DFT results

clean Si(100)-p(2×2) buckled-dimer surface after addition of 6.8 HF per nm², recoil ejection of SiF3 from the surface, entire SiF3 fragment knocked perpendicularly away from the surface, initially held by 1 Si–Si bond with its Si atom 1.17 Å lower than the highest atom, lateral cell area 1.18 nm², 0 K by r²SCAN molecular dynamics (remark: this method missed its lab check on differences between elements' cohesive energies; the threshold for a recoil of one of its atoms alone could be quite different) -> threshold recoil energy 4.66 eV, ratio of the threshold recoil energy to the frozen-atom removal energy 1.50